crystal	case	theory	remark	result
As substituted for one Ta atom 0.6 Å beneath the N-terminated (10-11) surface of ε-TaN	arsenic relaxes away from the ideal site	r2SCAN+rVV10 on rescaled rev-vdW-DF2 geometries	the same calculation in rev-vdW-DF2 missed its lab check on pure metals; metastable, as the impurity lies lower away from the site	E_form(As_Ta) with respect to AsH3(g) − 3/2 H2(g) and solid Ta 1.08 eV
the reaction CHCHCHCHCCH2C* → CHCCHCHCCH2C* + H* on Ir(100)	-	optB88-vdW//rev-vdW-DF2	not checked against measurements	surface reaction energy ΔE, each adsorbate in its own cell -0.69 eV
Mo(110) with no preadsorbed species	band of the symmetric C-H stretch of CH3 bonded to Si (one mode per cell) at the reacting site before the step Cl* + SiMe3* → SiMe3Cl (earlier: SiMe3Cl dissociates at its bond to Cl), 1.1 nm² per periodic cell	PBEsol	not checked against measurements	infrared band strength per cell for out-of-plane polarisation 6.1 km/mol
a bilayer of SnSSe (S-Sn-Se from the bottom) on ZrSe2 in AbC AcB stacking	sites lettered from the bottom, anions in capitals, strained to a common lattice	r2SCAN+rVV10	not checked against measurements	vacuum-aligned VBM at Γ (upper-side vacuum) -5.620 eV; layer-projected weight of the valence band maximum (VBM) on layer 1 from the bottom 100 %; layer-projected weight of the valence band maximum (VBM) on layer 2 from the bottom 0.00 %; conduction band edge at M with respect to the vacuum level above the slab -5.130 eV; layer-resolved CBM weight (layer 1, numbered bottom to top) 1 %; layer-resolved CBM weight (layer 2, numbered bottom to top) 99 %